Simulation summary

HSE06 run on PtBi3In6 (space group Cm, no. 8) (remark: doubtful: the cell and its end members may not have kept one structure) finished: formation energy referenced to the P-3m1 phases of In3Bi2 and In3Pt2 = 33.97 meV atom⁻¹